Calculated properties

r2SCAN shifted to the HSE06 gap gives Ca13Nb3Si8O36 [P1, no. 1] a principal refractive index at 589 nm (40° from b) of 1.65, a refractive index at 589 nm at 18° to the c axis of 1.76 and an index of refraction at 35° to the a-axis for a wavelength of 589 nm of 1.79.